Calculated properties

Formula	Symmetry	Case	Functional	Remark	E_form [eV]
Ga4Au7Y3	C2/m, #12	neutral gold vacancy, 2c site (0, 0, 0.5), under Au-rich conditions	r²SCAN	ends as Ga on Au's site beside a vacancy of Ga	0.87